InNbO3 [R-3] | r²SCAN | crystallographic density Dx 4.81 g/cm^3 | formation energy with respect to competing phases 60 meV per atom | cohesive energy (E_coh) 5.75 eV/atom
MgPt2Si [Cmcm] | r²SCAN | average energy of a set of vacancies 1.20 eV
perovskite CdVO3 [Pnma] | r2SCAN+U | volume per atom 10.7 Å³/atom
rocksaline MoMgN₂, start: r²SCAN | GW (G₀W₀@r2SCAN) | computed band gap 1.29 eV
lanthanum magnesium zinc phosphide (LaMg₂ZnP₃) [No. 194] | r²SCAN | net magnetization 0.00 μB per atom
Mg-Au-Ga compound MgAu₅Ga [No. 123], (111) face | r²SCAN | workfunction 4.67 eV
MgO [Pm-3m] | a fit to the RPA's screening (on r2SCAN's bands) | range-separation parameter μ 1.46 Å⁻¹
As2Se5 [Fdd2], (011) surface | r²SCAN (remark: perhaps lowered by a distortion) | surface formation energy 0.25 J m⁻²
potassium lithium fluoride (KLiF₂) [No. 15] | r2SCAN+rVV10 | formation energy -3.05 eV/atom
Dy-Th-Ga compound Dy₂ThGa₄ [No. 71], (001) face | r²SCAN (remark: on (001), O next to Dy, H to Dy and Ga) | r²SCAN barrier height ΔE‡ for dissociating adsorbed H₂O 0.33 eV | energy of dissociatively adsorbed H₂O with adjacent fragments, using the r²SCAN functional -1.83 eV | r2SCAN transition-state energy for H₂O dissociation -0.554 eV
hafnium nitride (Hf₃N) [No. 167], H at an interstitial site | r²SCAN | binding energy for single-H insertion 0.59 eV | partial atomic volume of a single added H atom 0.7 Å^3 | M_tot(host cell + one H atom) − M_tot(host cell) 0.00 Bohr magnetons
LiAg2Sn [P63/mmc] | r²SCAN | net magnetization 0.00 μB per atom